Computed values

[transition-state theory on optB88-vdW//r2SCAN+rVV10] clean Cu(111), reaction Ta(NtBu)(NMe2)3 → C10H26N4Ta* + H* (by C-H scission; Ta(NtBu)(NMe2)3 = (tert-butylimido)tris(dimethylamido)tantalum) at a full inhibitor layer of aniline (bound by aniline → C6H6N* + ½ H2; 5.4 per nm²), less one molecule per cell,, at a gas pressure of 10 Pa, in a 1.48 nm² simulation cell (remark: not checked against measurements; with estimated vibrations): Arrhenius activation energy of the reaction from the adsorbed state (250 °C) = 1.80 eV, log10 of the rate constant of the reaction from the adsorbed state in s⁻¹ (250 °C) = -6.2, log10 of the reaction probability per collision (250 °C) = -18.2
[transition-state theory on optB88-vdW//r2SCAN+rVV10] hydroxylated monoclinic HfO2(-111), with 2.3 terminal OH and 2.3 bridging OH per nm², reaction [C6H5N]H* + Ru(EtCp)2 → [C6H5N]Ru(EtCp)* + EtCpH (Ru(EtCp)2 = bis(ethylcyclopentadienyl)ruthenium) at a full inhibitor layer of aniline (bound by aniline + OH* → C6H6N* + H2O; 4.6 per nm²), 1.31 nm² cell, gas at 10 Pa (remark: not checked against measurements; from a constrained structure, not a true saddle; with estimated vibrations): Arrhenius activation energy of the reaction from the adsorbed state (250 °C) = 10.56 eV, log10 of the rate constant of the reaction from the adsorbed state in s⁻¹ (250 °C) = -88.5, log10 of the reaction probability per collision (250 °C) = -100.2
[transition-state theory on rev-vdW-DF2//r2SCAN+rVV10] amorphous Si3N4 with 4.3 NH2 and 4.3 NH per nm², carrying the product of N-H* + MoCp2H2 → N-MoH2(C5H5)* + CpH, reaction MoH2(C5H5)* + H2 → MoH3(C5H5)* + H* (with that H on an atom that held the fragment), 1.16 nm² cell, gas at 10 Pa (remark: not checked against measurements; includes a rearrangement of the surface; its edge-sharing tetrahedra may be unusually reactive; one patch of a glass that a learned potential made; the slab has a lower form): Arrhenius activation energy of the reaction from the adsorbed state (250 °C) = 0.72 eV, log10 of the rate constant of the reaction from the adsorbed state in s⁻¹ (250 °C) = 6.3, log10 of the forward rate per site in s⁻¹, ignoring the reverse reaction (250 °C) = -3.5
[transition-state theory on optB88-vdW//r2SCAN+rVV10] methylated amorphous SiO2 as a model for SiOCH, with 2.8 Si–CH3 nm⁻² and 1.4 OH nm⁻², reaction O-H* + AlHMe2 → O-AlMe2* + H2 (AlHMe2 = hydridodimethylaluminium) at a full inhibitor layer of (dimethylamino)trimethylsilane (bound by SiMe3(NMe2) + H* → SiC3H9* + C2H7N; 0.7 per nm²), at a gas pressure of 10 Pa, in a 1.45 nm² simulation cell (remark: not checked against measurements; one patch of a glass that a learned potential made; the slab may have a lower form; with estimated vibrations): Arrhenius activation energy of the reaction from the adsorbed state (250 °C) = 1.23 eV, log10 of the rate constant of the reaction from the adsorbed state in s⁻¹ (250 °C) = 1.4, log10 of the reverse rate constant in s⁻¹ (250 °C) = -5.0, log10 of the reaction probability per collision (250 °C) = -9.3
[transition-state theory on optB88-vdW//r2SCAN+rVV10] clean W(110), reaction MoO2Cl2 → MoO2Cl2* (between the inhibitors) at a full inhibitor layer of butanethiol (bound by BuSH → C4H9S* + ½ H2; 6.1 per nm²), less one molecule per cell,, at a gas pressure of 10 Pa, in a 1.48 nm² simulation cell (remark: not checked against measurements; from a constrained structure, not a true saddle; the adsorbed precursor is ionized, so this holds only at about one per cell; the inhibitors move aside, over an unknown barrier; the reference layer relaxed to a lower form; the top may be a constrained point on the way into the layer; with estimated vibrations): Arrhenius activation energy of the reaction from the adsorbed state (400 °C) = 0.33 eV, log10 of the rate constant of the reaction from the adsorbed state in s⁻¹ (400 °C) = 9.7
[transition-state theory on r2SCAN+rVV10] clean Ru(0001), reaction HfCl4 → HfCl4* (between the inhibitors) at a full inhibitor layer of (dimethylamino)dimethyl(octyl)silane (bound by SiMe2(nOct)(NMe2) → SiC12H28N* + ½ H2; 1.9 per nm²), at a gas pressure of 10 Pa, in a 1.57 nm² simulation cell (remark: not checked against measurements; from a constrained structure, not a true saddle; the inhibitors move aside, over an unknown barrier; the top may be a constrained point on the way into the layer; with estimated vibrations): Arrhenius activation energy of the reaction from the adsorbed state (250 °C) = 0.10 eV, log10 of the prefactor of the reaction from the adsorbed state in s⁻¹ (250 °C) = 12.1, log10 of the rate constant of the reaction from the adsorbed state in s⁻¹ (250 °C) = 11.1, log10 of the reverse rate constant in s⁻¹ (250 °C) = -6.6, log10 of the reaction probability per collision (250 °C) = -0.9
[transition-state theory on rev-vdW-DF2//r2SCAN+rVV10] amorphous WO3 slab with a surface OH density of 4.1 per nm², modeling the native oxide on tungsten, reaction [C4H9O3P]H* + HfCl4 → [C4H9O3P]HfCl3* + HCl at a full inhibitor layer of butylphosphonic acid (bound by BuPO3H2 + OH* → PC4H10O3* + H2O; 1.4 per nm²), less one molecule per cell,, at a gas pressure of 10 Pa, in a 1.46 nm² simulation cell (remark: not checked against measurements; one patch of a glass that a learned potential made; with estimated vibrations): Arrhenius activation energy of the reaction from the adsorbed state (250 °C) = 0.26 eV, log10 of the rate constant of the reaction from the adsorbed state in s⁻¹ (250 °C) = 10.7, log10 of the reverse rate constant in s⁻¹ (250 °C) = 12.0, log10 of the reaction probability per collision (250 °C) = 0.0
[transition-state theory on r2SCAN+rVV10] clean TiN (100) facet, reaction [CHO2]* + Mo(CO)6 → [CHO2]Mo(CO)5* + CO at a full inhibitor layer of HCOOH (bound by HCOOH → CHO2* + ½ H2; 5.6 per nm²), less one molecule per cell,, at a gas pressure of 10 Pa, in a 1.78 nm² simulation cell (remark: not checked against measurements; from a constrained structure, not a true saddle; its electronic state is in doubt; with estimated vibrations): Arrhenius activation energy of the reaction from the adsorbed state (250 °C) = 1.65 eV, log10 of the prefactor of the reaction from the adsorbed state in s⁻¹ (250 °C) = 13.1, log10 of the rate constant of the reaction from the adsorbed state in s⁻¹ (250 °C) = -2.8
[transition-state theory on optB88-vdW//r2SCAN+rVV10] Ru(EtCp)(dmpd)-exposed amorphous Ta2O5 (4.7 OH·nm⁻²) carrying O-Ru(EtCp)* from reaction with O-H*, with Hdmpd released, reaction Ru(EtCp)* + H2 → RuH(EtCp)* + H* (with that H on an atom that held the fragment), at a gas pressure of 10 Pa, in a 1.27 nm² simulation cell (remark: not checked against measurements; a bond of the adsorbed molecule is much longer than in the gas; one patch of a glass that a learned potential made; the precursor's own reaction is doubtful; the slab has a lower form): Arrhenius activation energy of the reaction from the adsorbed state (250 °C) = 1.19 eV, log10 of the rate constant of the reaction from the adsorbed state in s⁻¹ (250 °C) = 1.5, log10 of the forward rate per site in s⁻¹, ignoring the reverse reaction (250 °C) = -6.0
[transition-state theory on r2SCAN+rVV10] distorted bare cubic TaN(100) surface, reaction [C2H3O2]* + MoO2Cl2 → Cl* + [C2H3O2]MoO2Cl* at a full inhibitor layer of acetic acid (bound by AcOH → C2H3O2* + ½ H2; 5.2 per nm²), at a gas pressure of 10 Pa, in a 1.54 nm² simulation cell (remark: not checked against measurements; an unconfirmed saddle; the adsorbed precursor is ionized, so this holds only at about one per cell; the ideal slab's distortion is peculiar to this cell; with estimated vibrations): Arrhenius activation energy of the reaction from the adsorbed state (400 °C) = 1.04 eV, log10 of the prefactor of the reaction from the adsorbed state in s⁻¹ (400 °C) = 10.7, log10 of the rate constant of the reaction from the adsorbed state in s⁻¹ (400 °C) = 2.9, log10 of the forward rate per site in s⁻¹, ignoring the reverse reaction (400 °C) = -2.2
[transition-state theory on rev-vdW-DF2//r2SCAN+rVV10] Si0.5Ge0.5(100) with Si-OH and Ge-H on every dimer, zigzagging between the two sides of the row, reaction O-H* + MoOCl4 → O-MoOCl3* + HCl, at a gas pressure of 10 Pa, in a 1.22 nm² simulation cell (remark: this method missed its lab check on sticking probabilities; an electron probably moves on adsorption; one random arrangement of the alloy): Arrhenius activation energy of the reaction from the adsorbed state (250 °C) = 0.72 eV, log10 of the rate constant of the reaction from the adsorbed state in s⁻¹ (250 °C) = 5.0
[transition-state theory on r2SCAN+rVV10] (110) face of molybdenum with a half monolayer of atomic oxygen adsorbed in threefold hollow positions (2×1 periodicity), reaction [C4H9S]* + MoO2Cl2 → Cl* + [C4H9S]MoO2Cl at a full inhibitor layer of butanethiol (bound by BuSH → C4H9S* + ½ H2; 5.0 per nm²), less one molecule per cell,, at a gas pressure of 10 Pa, in a 1.82 nm² simulation cell (remark: not checked against measurements; from a constrained structure, not a true saddle; the products lie above the transition state; the reference layer relaxed to a lower form; the top may be a constrained point on the way into the layer; with estimated vibrations): Arrhenius activation energy of the reaction from the adsorbed state (400 °C) = 0.26 eV, log10 of the prefactor of the reaction from the adsorbed state in s⁻¹ (400 °C) = 11.8, log10 of the rate constant of the reaction from the adsorbed state in s⁻¹ (400 °C) = 9.8, log10 of the reverse rate constant in s⁻¹ (400 °C) = 9.5, log10 of the reaction probability per collision (400 °C) = -5.1
[transition-state theory on r2SCAN+rVV10] Si(100)-(2×1), with one H on each dimer atom, carrying the product of Ru(PhEt)(Et-chd) → Ru(PhEt)* + Et-chd, reaction RuH(PhEt)* + H2 → RuH(H2)* + PhEt, at a gas pressure of 10 Pa, in a 1.18 nm² simulation cell (remark: not checked against measurements; a lower path may exist; the precursor's own reaction is doubtful; the products lie above the transition state): Arrhenius activation energy of the reaction from the adsorbed state (250 °C) = 1.27 eV, log10 of the prefactor of the reaction from the adsorbed state in s⁻¹ (250 °C) = 12.1, log10 of the rate constant of the reaction from the adsorbed state in s⁻¹ (250 °C) = -0.2, log10 of the reaction probability per collision (250 °C) = -13.8
[transition-state theory on rev-vdW-DF2//r2SCAN+rVV10] bare Pt(111), reaction [C2H3O2]* + Ru(tmm)(CO)3 → [C2H3O2]Ru(tmm)(CO)2* + CO (Ru(tmm)(CO)3 = tricarbonyl(trimethylenemethane)ruthenium) at a full inhibitor layer of acetic acid (bound by AcOH → C2H3O2* + ½ H2; 7.2 per nm²), 1.67 nm² cell, gas at 10 Pa (remark: not checked against measurements; an unconfirmed saddle; with estimated vibrations): Arrhenius activation energy of the reaction from the adsorbed state (250 °C) = 1.97 eV, log10 of the rate constant of the reaction from the adsorbed state in s⁻¹ (250 °C) = -7.2, log10 of the reverse rate constant in s⁻¹ (250 °C) = 7.2, log10 of the reaction probability per collision (250 °C) = -23.2